With r2SCAN+U, we obtain for the (011) surface of AgMnPO4 (P-1) (ending in 2 O over 2 O and Ag2MnP2) a perpendicular relaxation of the outermost oxygen atoms away from the slab's central plane of -0.07 angstrom.

Calculations on monoclinic CaGa4 (001) (No. 12) (outermost layer a half layer of Ca, subsurface Ga) with DFT-r2SCAN yield a perpendicular relaxation of the outermost calcium atoms away from the slab's central plane of -0.32 angstrom.

Calculations on monoclinic Nb9MoO25 (100) (No. 5) (outermost layer O, subsurface Nb, O (out of NbO), a half layer of O, Nb (out of NbO), O, O and O) with r2SCAN+U yield a perpendicular relaxation of the outermost oxygen atoms away from the slab's central plane of 0.22 angstrom.

With DFT-r2SCAN, we obtain for the (10-10) surface of TmCd2 (P6/mmm) (ending in Cd over Tm) a perpendicular relaxation of the outermost cadmium atoms away from the slab's central plane of 0.11 angstrom.

With DFT-r2SCAN, we obtain for orthorhombic YAsS (001) (No. 62) (outermost layer YAsS, subsurface YAsS) a perpendicular relaxation of the outermost sulfur atoms away from the slab's central plane of 0.10 angstrom, a perpendicular relaxation of the outermost yttrium atoms away from the slab's central plane of -0.41 angstrom and a perpendicular relaxation of the outermost arsenic atoms away from the slab's central plane of -0.06 angstrom.

With DFT-r2SCAN, we obtain for monoclinic NaTi5Se8 (010) (No. 12) (outermost layer NaTi5Se8, subsurface NaTi5Se8) a perpendicular relaxation of the outermost sodium atoms away from the slab's central plane of -0.35 angstrom.

Calculations on orthorhombic EuMgPb (100) (No. 62) (outermost layer Eu, subsurface Mg) with DFT-r2SCAN yield a perpendicular relaxation of the outermost europium atoms away from the slab's central plane of -0.19 angstrom.

Calculations on ferroelectric orthorhombic ZrO2 (010) (outermost layer O, subsurface Zr, O and O) with DFT-r2SCAN yield a perpendicular relaxation of the outermost oxygen atoms away from the slab's central plane of -0.06 angstrom.